DFT results

intermetallic VMn6Al5 in No. 71 by r2SCAN → V-site Vzz 0.57 ×10²¹ V/m², quadrupole asymmetry parameter for vanadium 0.09, unsigned quadrupole coupling constant (QCC) of V 0.716 MHz, highest V NQR frequency 0.153 MHz
Rb3Sr2NpSe6 (rubidium strontium neptunium selenide) in No. 12 by r2SCAN+rVV10 → Sr-site Vzz 2.25 ×10²¹ V/m², quadrupole asymmetry parameter for strontium 0.16, unsigned quadrupole coupling constant (QCC) of Sr 16.6 MHz, highest Sr NQR frequency 2.76 MHz
Sm2SiO4Se in No. 57 by r2SCAN → Si-site Vzz 2.23 ×10²¹ V/m², quadrupole asymmetry parameter for silicon 0.13, Se-site Vzz 3.67 ×10²¹ V/m², quadrupole asymmetry parameter for selenium 0.59
intermetallic TiAl in No. 141 by r2SCAN → Ti-site Vzz -4.15 ×10²¹ V/m², quadrupole asymmetry parameter for titanium 0.00, unsigned quadrupole coupling constant (QCC) of Ti 24.8 MHz, highest Ti NQR frequency 5.31 MHz, Al-site Vzz 1.83 ×10²¹ V/m², quadrupole asymmetry parameter for aluminum 0.00
Ba4AgAuO6 in Cmcm by r2SCAN → Ag-site Vzz -20.0 ×10²¹ V/m², quadrupole asymmetry parameter for silver 0.17
ThCoSi3 in I4mm by r2SCAN → Th-site Vzz 6.72 ×10²¹ V/m², quadrupole asymmetry parameter for thorium 0.00, unsigned quadrupole coupling constant (QCC) of Th 505 MHz, highest Th NQR frequency 152 MHz, Co-site Vzz -1.08 ×10²¹ V/m², quadrupole asymmetry parameter for cobalt 0.00
BaSrMgP2 (barium strontium magnesium phosphide) in No. 36 by r2SCAN+rVV10 → Ba-site Vzz 11.2 ×10²¹ V/m², quadrupole asymmetry parameter for barium 0.62, unsigned quadrupole coupling constant (QCC) of Ba 63.7 MHz, highest Ba NQR frequency 33.8 MHz, Sr-site Vzz 5.01 ×10²¹ V/m², quadrupole asymmetry parameter for strontium 0.07
BaLu2O4 in Pnma by r2SCAN → Ba-site Vzz -12.2 ×10²¹ V/m², quadrupole asymmetry parameter for barium 0.56, unsigned quadrupole coupling constant (QCC) of Ba 69.4 MHz, highest Ba NQR frequency 36.5 MHz
RaSeS2 in No. 113 by r2SCAN+rVV10 → Ra-site Vzz -2.31 ×10²¹ V/m², quadrupole asymmetry parameter for radium 0.00, Se-site Vzz -59.8 ×10²¹ V/m², quadrupole asymmetry parameter for selenium 0.41, S-site Vzz 24.4 ×10²¹ V/m², quadrupole asymmetry parameter for sulfur 0.16
Ag2ZnI3Br in No. 31 by r2SCAN+rVV10 → Ag-site Vzz -2.89 ×10²¹ V/m², quadrupole asymmetry parameter for silver 0.80, Zn-site Vzz 0.93 ×10²¹ V/m², quadrupole asymmetry parameter for zinc 0.68, unsigned quadrupole coupling constant (QCC) of Zn 2.75 MHz, highest Zn NQR frequency 0.768 MHz
intermetallic BaMgInSn2 in No. 119 by r2SCAN → Ba-site Vzz 4.36 ×10²¹ V/m², quadrupole asymmetry parameter for barium 0.00, unsigned quadrupole coupling constant (QCC) of Ba 24.9 MHz, highest Ba NQR frequency 12.4 MHz, Mg-site Vzz -0.44 ×10²¹ V/m², quadrupole asymmetry parameter for magnesium 0.00
Rb2MnU3O12 (rubidium manganese uranium oxide) in No. 166 by r2SCAN+U → Rb-site Vzz 0.33 ×10²¹ V/m², quadrupole asymmetry parameter for rubidium 0.00, unsigned quadrupole coupling constant (QCC) of Rb 1.07 MHz, highest Rb NQR frequency 0.537 MHz, Mn-site Vzz 0.44 ×10²¹ V/m², quadrupole asymmetry parameter for manganese 0.02
C12H6N4O2Zn in No. 7 by r2SCAN+rVV10 → Zn-site Vzz -3.53 ×10²¹ V/m², quadrupole asymmetry parameter for zinc 0.67, unsigned quadrupole coupling constant (QCC) of Zn 10.4 MHz, highest Zn NQR frequency 2.91 MHz
intermetallic Cu2AgAu in No. 123 by r2SCAN → Cu-site Vzz 1.41 ×10²¹ V/m², quadrupole asymmetry parameter for copper 0.05, unsigned quadrupole coupling constant (QCC) of Cu 7.50 MHz, highest Cu NQR frequency 3.75 MHz, Ag-site Vzz 3.67 ×10²¹ V/m², quadrupole asymmetry parameter for silver 0.00
CoRu3 in P63/mmc by r2SCAN → Co-site Vzz -1.02 ×10²¹ V/m², quadrupole asymmetry parameter for cobalt 0.21, unsigned quadrupole coupling constant (QCC) of Co 10.3 MHz, highest Co NQR frequency 2.20 MHz, Ru-site Vzz -0.51 ×10²¹ V/m², quadrupole asymmetry parameter for ruthenium 0.93
intermetallic Mg5NiRh4 in No. 123 by r2SCAN → Ni-site Vzz -2.26 ×10²¹ V/m², quadrupole asymmetry parameter for nickel 0.00, unsigned quadrupole coupling constant (QCC) of Ni 8.84 MHz, highest Ni NQR frequency 4.42 MHz
intermetallic Cu2Au3In in No. 65 by r2SCAN → In-site Vzz 3.89 ×10²¹ V/m², quadrupole asymmetry parameter for indium 0.34, unsigned quadrupole coupling constant (QCC) of In 72.6 MHz, highest In NQR frequency 12.0 MHz
intermetallic CaMgNi2In4 in No. 38 by r2SCAN → Ca-site Vzz 2.44 ×10²¹ V/m², quadrupole asymmetry parameter for calcium 0.72, unsigned quadrupole coupling constant (QCC) of Ca 2.40 MHz, highest Ca NQR frequency 0.486 MHz, Mg-site Vzz -1.27 ×10²¹ V/m², quadrupole asymmetry parameter for magnesium 0.78
La4MgTi3O12 in P-1 by r2SCAN+U → Mg-site Vzz -0.64 ×10²¹ V/m², quadrupole asymmetry parameter for magnesium 0.29, unsigned quadrupole coupling constant (QCC) of Mg 3.06 MHz, highest Mg NQR frequency 0.903 MHz
Na3Y3ThTe8 (sodium yttrium thorium telluride) in No. 166 by r2SCAN+rVV10 → Na-site Vzz -0.037 ×10²¹ V/m², quadrupole asymmetry parameter for sodium 0.47, unsigned quadrupole coupling constant (QCC) of Na 0.093 MHz, highest Na NQR frequency 0.048 MHz, Y-site Vzz -0.35 ×10²¹ V/m², quadrupole asymmetry parameter for yttrium 0.75
Cs2PdI2Cl2 in No. 25 by r2SCAN+rVV10 → I-site Vzz 62.0 ×10²¹ V/m², quadrupole asymmetry parameter for iodine 0.14, unsigned quadrupole coupling constant (QCC) of I 1032 MHz, highest I NQR frequency 308 MHz, Cl-site Vzz 15.3 ×10²¹ V/m², quadrupole asymmetry parameter for chlorine 0.22
Mg8Cu2Zn in Immm by r2SCAN → Cu-site Vzz 0.70 ×10²¹ V/m², quadrupole asymmetry parameter for copper 0.11, unsigned quadrupole coupling constant (QCC) of Cu 3.73 MHz, highest Cu NQR frequency 1.87 MHz, Zn-site Vzz -2.15 ×10²¹ V/m², quadrupole asymmetry parameter for zinc 0.83
Ni3Cu2Ge2 (nickel copper germanide) in No. 166 by r2SCAN → Cu-site Vzz -3.29 ×10²¹ V/m², quadrupole asymmetry parameter for copper 0.00, unsigned quadrupole coupling constant (QCC) of Cu 17.5 MHz, highest Cu NQR frequency 8.74 MHz, Ge-site Vzz 10.5 ×10²¹ V/m², quadrupole asymmetry parameter for germanium 0.00
Gd2SnS5 (gadolinium tin sulfide) in No. 55 by r2SCAN → Gd-site Vzz 10.0 ×10²¹ V/m², quadrupole asymmetry parameter for gadolinium 0.71, unsigned quadrupole coupling constant (QCC) of Gd 308 MHz, highest Gd NQR frequency 167 MHz, Sn-site Vzz 2.82 ×10²¹ V/m², quadrupole asymmetry parameter for tin 0.74